Computed values

1. Sn₄Co(110) surface (Ccce), 8.2 Å thick film: DFT (LDA) DOS within ~0.2 eV of EF 0.643 states/eV per atom
2. ZrCaSiGeO₇ (P1): DFT-PBEsol Hill-averaged shear modulus GH 57.40 GPa, Young's modulus E in the Hill approximation 151.1 GPa, frequency of the highest optical mode at Γ in the computed cell 926.3 cm⁻¹, Hill-averaged Poisson ratio 0.316, longitudinal wave velocity of the polycrystalline aggregate 7.313 km/s, isotropic aggregate VS 3.791 km/s
3. Ni₂Pd₁₃ (P1̄), neutral palladium antisite on the nickel site (Pd_Ni), supercell size: 30 atoms: DFT-r2SCAN average outward relaxation of the first-neighbor shell around the defect 0.035 Å, displacement d_max of the most displaced host atom 0.069 Å
4. AlZn₂AgO₄ (I4̄2m), germanium on the aluminum site (Ge_Al), 1 of 4 replaced: r²SCAN+rVV10 energy of substitution 3.95 eV
5. Bi₂SSe₂ (R3m), 2D sheet, layer count 1: rVV10 (remark: doubtful) electron affinity χ 5.58 eV
6. In₃CuCo(112̄0) surface (P3m1), 6.6 Å thick film: DFT-HSE06 WF 4.35 eV
7. ordered Cd₀.₅Hg₀.₅Se₀.₂₅Te₀.₇₅ (P4̄m2), aluminum on the mercury site (Al_Hg), dopant: Al, 25%: DFT-r2SCAN lattice parameter a 4.589 Å, c-axis length 12.75 Å, mean dopant–neighbour distance over the 4 closest atoms 2.652 Å, change in average atomic volume -0.322 %
8. Cu₂₁Si₂Ge (Immm): DFT-HSE06 DOS within ~0.4 eV of EF 0.202 states/eV per atom, mixing energy relative to Cu₇Si and Cu₇Ge in the Fm3̄m structure -0.458 meV per atom
9. ordered BaAg₂Sb₀.₅As₁.₅ (C222), lead on the arsenic site (Pb_As) (5-fold site), 1 of 9 replaced: DFT (LDA) (remark: doubtful: it includes the strain energy of another functional's geometry) energy of substitution 1.17 eV
10. Cd4ZnS3Se2 (Cm), (010) surface, 6.2 Å film: HSE03 calculated Eg (direct) 2.464 eV
11. AuURbSe₃(110) surface (Cmcm), 7.9 Å thick film: DFT (LDA) magnetization M 0.33 μ_B/atom
12. Zn₂Ag₁₀Ba (P1̄), neutral silver vacancy (V_Ag) (site 6 of 6), supercell size: 26 atoms: DFT-r2SCAN average outward relaxation of the first-neighbor shell around the defect -0.014 Å, displacement d_max of the most displaced host atom 0.203 Å
13. Ag₂GeSTe₂(010) surface (Cmc2₁), 7.3 Å thick film: HSE12s calculated E_gap 1.49 eV
14. YLa₂Mg (C2/m), neutral yttrium vacancy (V_Y), 32-site supercell, all Δμ = 0 relative to the elemental phases: DFT-PBEsol formation energy 1.65 eV
15. V₂MgP₂O₁₀ (C2/m), neutral phosphorus interstitial (Pᵢ), supercell size: 30 atoms: TASK net spin magnetic moment per cell 6.998 μ_B, largest atomic spin magnetic moment 2.337 μ_B
16. SnAuHf₄N₂ (P6̄m2), neutral hafnium antisite on the gold site (Hf_Au), 32-site supercell, all Δμ = 0 relative to the elemental phases: PET-OMat-S (machine-learned potential) formation energy 1.34 eV
17. BiNiSe (P2₁3): r²SCAN+rVV10 average volume per atom 19.7 Å³ per atom
18. Au2SnSb (R-3m): SOGGA (remark: doubtful: it includes the strain energy of another functional's geometry) E_f -0.09 eV atom⁻¹
19. TiAl3-type Pd₃Ta, scandium on the tantalum site (Sc_Ta), dopant: Sc, 20%: SOGGA DOS within ~0.4 eV of EF 0.423 states/eV per atom
20. CuAg₉(110) surface (Pmmm), 4.6 Å thick film: DFT-HSE06 calculated E_gap 0.00 eV
21. ordered InSn₀.₅Si₀.₅O₃ (P31m): MACE-MPA-0 (machine-learned potential) isotropic aggregate VS 2.511 km/s, θD from the mean sound velocity 328.7 K
22. V₂Zr₃C₅ (R3̄m), neutral zirconium vacancy (Vac_Zr) (site 1 of 2), supercell size: 40 atoms: HSE12s DOS within ~0.4 eV of EF 0.278 states/eV per atom
23. Sr₆SeTe₅ (C2/m), neutral selenium antisite on the tellurium site (Se_Te) (site 3 of 3), supercell size: 36 atoms: optB86b-vdW calculated max. energy gap near EF 1.809 eV, calculated highest occupied to lowest unoccupied eigenvalue gap 1.809 eV
24. AlPd₆Ba₂B (C2/m), neutral hydrogen interstitial (Hᵢ), supercell size: 30 atoms: DFT-PBEsol (remark: doubtful: it relaxed to a cell whose proportions differ from the given one's by over 8%) DOS within ~0.4 eV of EF 0.375 states/eV per atom